First-principles data

gaseous InC9H23N2O in the saturated vapor over solid In2(C7H17N2O)2(Me)4 (C7H17N2O has SMILES CN(C)CC([O-])CN(C)C), P-1 molecular solid, Z(prim) = 1, ordered approximant of a disordered structure
functional: r2SCAN-D4//rev-vdW-DF2
remark: the same calculation in rev-vdW-DF2 missed its lab check on differences between like compounds; melting and decomposition are ignored; this method overstates metal-organics' vapor pressures, on average over tenfold; a very soft mode may overstate the entropy and pressure
mole fraction (at the temperature where the vapor pressure is 1 Torr): 0.0048

amorphous In-Ga-Zn oxide (In:Ga:Zn = 3:2:1), O atom (bonded to 3 In and 1 Zn; 3.34 Å from the defect) at interstitial H (charge -1; as a hydroxyl; nearest metals Zn at 2.4 Å, Ga at 2.4 Å, Ga at 2.5 Å, Ga at 2.7 Å and In at 2.9 Å)
functional: LAK on r2SCAN geometries
remark: such values missed their lab check; a learned potential made the glass; metals trap two of the electrons, and in HSE06 such forms are almost never as stable as charge +1; includes a lasting rearrangement of the glass
quadrupole coupling C_Q of ¹⁷O: 1.79 MHz

H-occupied O vacancy in amorphous In-W oxide with In:W = 14:1, mean of the values at the individual sites
functional: DD-PBE0 + transition-state theory with r2SCAN prefactors
remark: a learned potential made the glass; not checked against measurements; only 6 of 12 sites gave a value; in r2SCAN it would probably ionise first at most sites
log10 of the lowest-barrier hop's rate per second (charge +1, from H on metal to a hydroxyl, at 100 °C): -4.0
log10 of the lowest-barrier hop's rate per second (charge +1, from H on metal to a hydroxyl, at 250 °C): 0.8
log10 of the lowest-barrier hop's rate per second (charge +1, from H on metal to a hydroxyl, at 400 °C): 3.6

gaseous ZnMe(NEt2), name: (diethylamido)(methyl)zinc
functional: binary-encounter-Bethe (BEB) theory on G0W0 levels//ωB97X-D3(BJ)
remark: this method missed its lab check
peak total electron-impact ionization cross section: 20.3 Å²

bare Ta(110) surface, surface Ta atom (bonded to 10 Ta, and to 2 C and 2 O of the adsorbate; level with the adsorbate-free surface's top heavy atom) beside the adsorbed product of the step Mo(CO)6 → Mo(CO)5* + CO*, adsorption density 0.81 nm⁻²
functional: r2SCAN on r2SCAN+rVV10 geometries
remark: the product may have lower forms
Bader charge of Ta (ground state): 0.69 e
Bader charge of Ta (with the core hole, counting its charge): -0.01 e

amorphous 2:1:3 indium-gallium-zinc oxide, O atom (bonded to 2 In and 2 Ga; 3.26 Å from the defect) at an O vacancy holding one H (charge -1; as H on metal; the missing O was bonded to 1 In and 3 Zn; nearest metals Zn at 2.0 Å, Zn at 2.2 Å, In at 2.2 Å, Zn at 2.4 Å and Zn at 3.2 Å)
functional: r²SCAN
remark: not checked against measurements; a learned potential made the glass; it may ionize in a larger cell; metals trap two of the electrons, and in HSE06 such forms are almost never as stable as charge +1; without the cell's charged background, about 0.2 eV higher per unit of positive charge; with the core hole its sign may differ
initial-state O 1s binding-energy shift (relative to its element's mean in the defect-free film): 0.87 eV
initial-state O 1s binding-energy shift (relative to the same atom without the defect): 0.21 eV

m-zirconia, vanadium dopant on a Zr site, charge 0, spin 1/2, about C1 symmetry, nucleus: V with 6 O at 1.76 to 2.35 Å, part of the defect and with the most spin
functional: DD-PBE0 on HSE06 geometries
net spin on the atom (in its Voronoi cell): 0.998 electrons

Ge–Sn oxidation by H2O2(aq) in GeSn modeled as the GeH2(OH)-SnH3 cluster, 3 additional explicit water molecules, 1 M etchant, stepwise oxidation
functional: ωB97M-V/SMD//B3LYP-D4
remark: this method missed its lab check
electronic energy of the reactant complex relative to the separated reactants: -35.6 kJ/mol
electronic energy of the first transition state relative to the separated reactants (Ge-O forms and 2 H transfers): 42.9 kJ/mol
electronic energy of the intermediate relative to the separated reactants (adduct): 40.9 kJ/mol
electronic energy of the second transition state relative to the separated reactants (Sn-O forms, Ge-Sn breaks and O-O breaks): 88.7 kJ/mol
electronic energy of the product complex relative to the separated reactants: -406.1 kJ/mol

monolayer HfS2 on a polar monolayer of CuGaP2Se6, √3×√3 on 1×1 cells, rotated by 30°, the polar layer strained to fit, the polar layer's dipole towards HfS2, which lies on its side with the Cu
functional: rev-vdW-DF2
remark: not checked against measurements
valence band offset (HfS2's edge minus the polar layer's): -0.953 eV
valence band edge of HfS2 relative to the vacuum below the polar layer: -6.690 eV
conduction band offset (HfS2's edge minus the polar layer's): -0.680 eV
conduction band edge of HfS2 relative to the vacuum below the polar layer: -5.499 eV

silicon (Si), Bi–Au complex (Bi_{Si}–Au_{Si}), ground-state configuration in each charge state
functional: HSE06
remark: the spin is unsure
lowest principal value of the elastic dipole (positive if it expands the crystal) (charge +1, Fermi level at the valence band top): 4.1 eV
middle principal value of the elastic dipole (positive if it expands the crystal) (charge +1, Fermi level at the valence band top): 12.2 eV
highest principal value of the elastic dipole (positive if it expands the crystal) (charge +1, Fermi level at the valence band top): 17.9 eV

HN(CH3)2 on aluminum-terminated γ-TiAl(110) with a pre-existing carbon coverage of 8.8 atoms per nm², 1.37 nm² of surface per periodic cell
functional: rev-vdW-DF2
remark: the surface itself rearranges; the layer rearranges into a lower form than its reference; the layer has a lower arrangement that the search missed; may include a further rebuilding of the surface; the layer is metastable
work function change on adsorption: -0.88 eV
highest harmonic wavenumber of the adsorbate: 3040 cm-1

activated complex of the gas-phase reaction in which SiHCl3 silylates GaF3 to yield Ga(SiCl3)F2 and HF, S = 0 pathway
functional: ωB97X-D3(BJ)
H-F distance (forming bond): 1.17 Å
H-F Mayer bond order (forming bond): 0.42